First-principles data

compound	case	theory	remark	result
cyclo[C(CH2CH3)(SiI2)CHCHCHCH]* → (EtCp)* + SiI2* on the Ni/Si-terminated NiSi(010) surface (axes b < a < c)	-	optB88-vdW//rev-vdW-DF2	not checked against measurements	reaction energy (each species adsorbed separately) -0.44 eV
otherwise uncovered silicon (001) surface with 2×1 periodicity	reaction F* + H* → HF(g) (recombinative desorption) at facing atoms of two dimer rows (Ge-F and Ge-H), 2.36 nm² cell	HSE06-D3(BJ)//r²SCAN+rVV10	not checked against measurements; a state with two lone dangling bonds may have a lower, spin-polarized form	reaction energy (to the separated products) 1.23 eV; reaction energy (to the adsorbed products, before desorption) 0.91 eV; desorption energy of the gaseous product 0.32 eV